Ba2CuPtO6 (P-3m1, #164) was studied in r2SCAN meta-GGA, where its Curie–Weiss θ equals 175 K.
Fe2TaGa (Fm-3m) was studied in r2SCAN meta-GGA (remark: With all its spins parallel, the crystal lies 14 meV per spin above this order in r2SCAN, which is far less than in the model. So its spins don't follow the model, and none of these values can be relied on), where its Curie–Weiss θ equals -697 K.
Within r2SCAN+U, GdCu(SeO3)2Cl (P-1, #2) is found to have a Curie–Weiss θ of 1.3 K.
Hg3MnS2F6 (P-3m1, #164) was studied in r2SCAN+U+rVV10, where its Curie–Weiss θ equals -0.13 K.